Simulation summary

* bare W(110) versus amorphous HfO2 with 6.7 OH per nm², initial uptake of tetrakis(dimethylamido)hafnium after the inhibitor (diethylamino)trimethylsilane (100 Pa; a layer with a one-molecule gap in each cell wherever it stays), precursor at 10 Pa: transition-state theory on r²SCAN+rVV10 (no better than guessing on published processes) (remark: this method missed its lab check on sticking probabilities; first steps on ideal surfaces, not a film's selectivity; one patch of a glass that a learned potential made; this approach missed its lab check on selectivity; uptake on W(110) may be too high) log10 of the uptake rate on W(110) over that on HfO2 (150 °C) 0.0